DFT results

compound; symmetry; system; method; remark; result
2H-WS2 (space group P63/mmc) with Cl replacing 1% of the S atoms (3.7×10²⁰ cm⁻³); -; bulk layered crystal, periodic array of neutral dopants, at the undoped r2SCAN+rVV10 lattice, no spin-orbit coupling; LAK on r²SCAN+rVV10 geometries; "not checked against measurements; its carriers are neither clearly free nor bound"; energy of the conduction valley at 0.25 of the way from K to H relative to the band edge (undoped host) 0.163 eV
clean (111) surface of copper; -; "reaction Ru(EtCp)2 → C14H17Ru* + H* (by C-H scission; Ru(EtCp)2 = bis(ethylcyclopentadienyl)ruthenium) at a full inhibitor layer of acetylacetone (enol) (bound by Hacac → C5H7O2* + ½ H2; 2.7 per nm²), less one molecule per cell,, 1.48 nm² cell, gas at 10 Pa"; transition-state theory on rev-vdW-DF2//r²SCAN+rVV10; "not checked against measurements; assumes that the H is carried off; the inhibitors move aside, over an unknown barrier; with estimated vibrations"; "log10 of the site-normalized net reaction rate in s⁻¹ at 150 °C, with competing channels neglected -13.6; log10 of the site-normalized net reaction rate in s⁻¹ at 250 °C, with competing channels neglected -11.1; log10 of the site-normalized net reaction rate in s⁻¹ at 350 °C, with competing channels neglected -9.4"
cubic TaC; Fm-3m; randomly distributed Al_Ta substitutional defects, 12.0 per 100 lattice sites, or 24% of the Ta sites, atoms at rest, averaged over directions; r²SCAN + Kubo-Greenwood on PBEsol geometries; not checked against measurements; "ρ_0 48.4 μΩ-cm; residual electrical resistivity normalized by defect concentration 4.0 μΩ cm per % of sites"
surface reaction MoO2Br2(ads) + Al(ads) → MoO2Br(ads) + AlBr(ads) on Mo(110); -; -; harmonic transition-state theory on optB88-vdW//rev-vdW-DF2; "the same calculation in rev-vdW-DF2 missed its lab check on barriers; close to its periodic image, so may depend on the cell's size"; "log10 of the forward rate coefficient in s⁻¹ per surface site at 200 °C, for unit coverages of the reactants 3.4; log10 of the forward rate coefficient in s⁻¹ per surface site at 300 °C, for unit coverages of the reactants 5.1; log10 of the forward rate coefficient in s⁻¹ per surface site at 400 °C, for unit coverages of the reactants 6.2; log10 of the reverse rate coefficient in s⁻¹ per surface site at 300 °C, for unit coverages of the reacting species 6.6"